DFT results

Compound & System & Theory & Remark & Result \\
\hline
isolated slab with 6 metal-atom layers built from bulk non-polar Pbcn Hf$_{0.5}$Zr$_{0.5}$O$_2$ in the (001) orientation & 1 H$_2$O adsorbed on each side of the slab per 28 Å² cell, Hf and Zr on alternating planes, indexed to a 5.0 × 5.7 × 5.2 Å bulk cell & r2SCAN+rVV10 & the same calculation in HSE06 missed its lab check; sensitive to the arrangement of H; the k-mesh can miss a band edge & bulk-referenced ionization potential (average of the two surfaces) 6.62 eV \\
free-standing (111) slab of polar orthorhombic (Pca21) HfO$_2$ with 5 cation layers & c as the polar axis, lateral cell dimensions optimized, areas of the unrelaxed slab, no adsorbates & r2SCAN+rVV10 & the same calculation in HSE06 missed its lab check; the k-mesh can miss a band edge & ionization energy from the bulk VBM at the positive polar surface 6.18 eV; ionization energy (IE) from the bulk VBM at the face with negative polarization charge 8.57 eV \\
unsupported (010) nanosheet comprising 5 cationic layers of m-ZrO$_2$ (P21/c) & clean surface & r2SCAN+rVV10 & the same calculation in HSE06 missed its lab check; it may have no barrier to the lower form; only metastable; the k-mesh can miss a band edge & bulk-referenced ionization potential on the side with the higher vacuum level 8.10 eV; ionization energy from the bulk VBM at the surface with the lower vacuum level 7.95 eV \\
I41/amd TiO$_2$ (anatase) as a freestanding (100) slab 8 cation layers thick & 2×1 slab, coverage of 7 H$_2$O per 72 Å² on each face & one-shot HSE06 on r2SCAN+rVV10 orbitals and geometries & not checked against measurements; some molecules are loosely bound and turn easily; sensitive to the arrangement of H; the k-mesh can miss a band edge & VBM depth below the mean vacuum level of the two faces 7.33 eV \\